{"compound": "gaseous SiMe2(NC4H8)⁻", "system": "singlet, anion of: dimethyl(pyrrolidino)silicon", "method": "ωB97X-D3(BJ)", "Hirshfeld charge on the Si atom [e]": -0.10, "least positive Hirshfeld charge on one methyl ligand [e]": -0.27, "most positive Hirshfeld charge on one methyl ligand [e]": -0.26, "Hirshfeld charge on the pyrrolidino ligand [e]": -0.36}
{"compound": "gaseous SiHFClBr⁻", "system": "doublet, anion of: bromochlorofluorosilane", "method": "ωB97X-D3(BJ)", "Hirshfeld charge on the Si atom [e]": 0.14, "Hirshfeld charge on the H atom [e]": -0.11, "Hirshfeld charge on the F atom [e]": -0.25, "Hirshfeld charge on the Cl atom [e]": -0.36, "Hirshfeld charge on the Br atom [e]": -0.42, "Hirshfeld spin population on the Si atom": 0.58}
{"compound": "gaseous SiMeF2⁻", "system": "singlet, anion of: difluoro(methyl)silicon", "method": "ωB97X-D3(BJ)", "Hirshfeld charge on the Si atom [e]": -0.10, "Hirshfeld charge on the methyl ligand [e]": -0.29, "Hirshfeld charge on each F atom [e]": -0.30}
{"compound": "gaseous SiPhCl2", "system": "name: dichloro(phenyl)silicon", "method": "ωB97X-D3(BJ)", "Hirshfeld charge on the Si atom [e]": 0.28, "Hirshfeld charge on the phenyl ligand [e]": -0.04, "Hirshfeld charge on each Cl atom [e]": -0.12, "Hirshfeld spin population on the Si atom": 0.67, "Hirshfeld spin population on the phenyl ligand": 0.13, "Hirshfeld spin population on each Cl atom": 0.10}
{"compound": "gaseous SiCl4(PMe3)⁺", "system": "doublet, in loosely held pieces, cation of: tetrachloro(trimethylphosphine)silicon", "method": "ωB97X-D3(BJ)", "Hirshfeld charge on the Si atom [e]": 0.35, "least positive Hirshfeld charge on one Cl atom [e]": -0.05, "most positive Hirshfeld charge on one Cl atom [e]": -0.02, "Hirshfeld spin population on the Si atom": 0.02, "lowest Hirshfeld spin population on one Cl atom": 0.00, "highest Hirshfeld spin population on one Cl atom": 0.03}
{"compound": "gaseous SiPhF2⁻", "system": "singlet, anion of: difluoro(phenyl)silicon", "method": "ωB97X-D3(BJ)", "Hirshfeld charge on the Si atom [e]": -0.04, "Hirshfeld charge on the phenyl ligand [e]": -0.39, "Hirshfeld charge on each F atom [e]": -0.29}
{"compound": "gaseous SiMe2(iPr)⁻", "system": "singlet, anion of: isopropyldimethylsilicon", "method": "ωB97X-D3(BJ)", "Hirshfeld charge on the Si atom [e]": -0.15, "Hirshfeld charge on each methyl ligand [e]": -0.26, "Hirshfeld charge on the isopropyl ligand [e]": -0.33}
{"compound": "gaseous SiH3F", "system": "name: fluorosilane", "method": "ωB97X-D3(BJ)", "Hirshfeld charge on the Si atom [e]": 0.42, "Hirshfeld charge on each H atom [e]": -0.07, "Hirshfeld charge on the F atom [e]": -0.21}
{"compound": "gaseous SiF2(OMe)⁻", "system": "singlet, anion of: difluoro(methoxo)silicon", "method": "ωB97X-D3(BJ)", "Hirshfeld charge on the Si atom [e]": -0.04, "Hirshfeld charge on each F atom [e]": -0.30, "Hirshfeld charge on the methoxo ligand [e]": -0.35}
{"compound": "gaseous SiFI2⁻", "system": "singlet, anion of: fluorodiiodosilyl radical", "method": "ωB97X-D3(BJ)", "Hirshfeld charge on the Si atom [e]": -0.01, "Hirshfeld charge on the F atom [e]": -0.26, "Hirshfeld charge on each I atom [e]": -0.37}
{"compound": "gaseous SiI(NMe2)3⁻", "system": "doublet, anion of: tris(dimethylamino)iodosilane", "method": "ωB97X-D3(BJ)", "remark": "the ion is at best metastable", "Hirshfeld charge on the Si atom [e]": 0.33, "Hirshfeld charge on the I atom [e]": -0.61, "Hirshfeld charge on each dimethylamido ligand [e]": -0.24, "Hirshfeld spin population on the Si atom": 0.54, "Hirshfeld spin population on the I atom": 0.19, "lowest Hirshfeld spin population on one dimethylamido ligand": 0.07}
{"compound": "gaseous SiF3(OAc)⁺", "system": "doublet, cation of: (acetato)trifluorosilane", "method": "ωB97X-D3(BJ)", "Hirshfeld charge on the Si atom [e]": 0.77, "Hirshfeld charge on each F atom [e]": -0.14, "Hirshfeld charge on the acetato ligand [e]": 0.63, "Hirshfeld spin population on the Si atom": 0.01, "Hirshfeld spin population on each F atom": 0.00, "Hirshfeld spin population on the acetato ligand": 0.99}
{"compound": "gaseous Si(nPr)F2⁺", "system": "singlet, cation of: difluoro(propyl)silicon", "method": "ωB97X-D3(BJ)", "Hirshfeld charge on the Si atom [e]": 0.76, "Hirshfeld charge on the propyl ligand [e]": 0.47, "Hirshfeld charge on each F atom [e]": -0.12}
{"compound": "gaseous SiH(NHtBu)2⁺", "system": "singlet, cation of: bis(tert-butylamido)hydridosilicon", "method": "ωB97X-D3(BJ)", "Hirshfeld charge on the Si atom [e]": 0.63, "Hirshfeld charge on the lone H on the central Si [e]": -0.01, "Hirshfeld charge on each tert-butylamido ligand [e]": 0.20}
{"compound": "gaseous SiMe(NHMe)⁺", "system": "doublet, cation of: methyl(methylamido)silicon", "method": "ωB97X-D3(BJ)", "Hirshfeld charge on the Si atom [e]": 0.67, "Hirshfeld charge on the methyl ligand [e]": 0.14, "Hirshfeld charge on the methylamido ligand [e]": 0.19, "Hirshfeld spin population on the Si atom": 0.76, "Hirshfeld spin population on the methyl ligand": 0.17, "Hirshfeld spin population on the methylamido ligand": 0.07}
{"compound": "gaseous Si(OH)3", "system": "name: trihydroxosilicon", "method": "ωB97X-D3(BJ)", "Hirshfeld charge on the Si atom [e]": 0.41, "Hirshfeld charge on each hydroxo ligand [e]": -0.14, "Hirshfeld spin population on the Si atom": 0.71, "Hirshfeld spin population on each hydroxo ligand": 0.10}
{"compound": "gaseous Si(NEt2)⁺", "system": "singlet, cation of: (diethylamido)silicon", "method": "ωB97X-D3(BJ)", "Hirshfeld charge on the Si atom [e]": 0.58, "Hirshfeld charge on the diethylamido ligand [e]": 0.42}
{"compound": "gaseous SiHMe(OEt)2", "system": "name: diethoxy(methyl)silane (DEMS)", "method": "ωB97X-D3(BJ)", "Hirshfeld charge on the Si atom [e]": 0.45, "Hirshfeld charge on the lone H on the central Si [e]": -0.09, "Hirshfeld charge on the methyl ligand [e]": -0.07, "Hirshfeld charge on each ethoxo ligand [e]": -0.15}
{"compound": "gaseous SiH3(tBu)", "system": "name: (tert-butyl)silane", "method": "ωB97X-D3(BJ)", "Hirshfeld charge on the Si atom [e]": 0.29, "Hirshfeld charge on each lone H on the central Si [e]": -0.08, "Hirshfeld charge on the tert-butyl ligand [e]": -0.04}
{"compound": "gaseous SiF(NCO)⁻", "system": "doublet, anion of: fluoro(isocyanato)silicon", "method": "ωB97X-D3(BJ)", "Hirshfeld charge on the Si atom [e]": -0.22, "Hirshfeld charge on the F atom [e]": -0.30, "Hirshfeld charge on the isocyanato ligand [e]": -0.48, "Hirshfeld spin population on the Si atom": 0.81, "Hirshfeld spin population on the F atom": 0.06, "Hirshfeld spin population on the isocyanato ligand": 0.12}
{"compound": "gaseous Si(OMe)2(OiPr)⁺", "system": "singlet, cation of: isopropoxodimethoxosilicon", "method": "ωB97X-D3(BJ)", "Hirshfeld charge on the Si atom [e]": 0.81, "Hirshfeld charge on each methoxo ligand [e]": 0.04, "Hirshfeld charge on the isopropoxo ligand [e]": 0.10}
{"compound": "gaseous Si(OH)2(OEt)2⁺", "system": "doublet, cation of: diethoxydihydroxysilane", "method": "ωB97X-D3(BJ)", "Hirshfeld charge on the Si atom [e]": 0.64, "Hirshfeld charge on each hydroxo ligand [e]": -0.07, "least positive Hirshfeld charge on one ethoxo ligand [e]": 0.01, "most positive Hirshfeld charge on one ethoxo ligand [e]": 0.48, "Hirshfeld spin population on the Si atom": 0.02, "Hirshfeld spin population on each hydroxo ligand": 0.00}
{"compound": "gaseous Si(NH2)3", "system": "name: triamidosilicon", "method": "ωB97X-D3(BJ)", "Hirshfeld charge on the Si atom [e]": 0.31, "Hirshfeld charge on each amido ligand [e]": -0.10, "Hirshfeld spin population on the Si atom": 0.67, "Hirshfeld spin population on each amido ligand": 0.11}
{"compound": "gaseous Si(NMe2)3⁺", "system": "singlet, cation of: tris(dimethylamido)silicon", "method": "ωB97X-D3(BJ)", "Hirshfeld charge on the Si atom [e]": 0.62, "Hirshfeld charge on each dimethylamido ligand [e]": 0.13}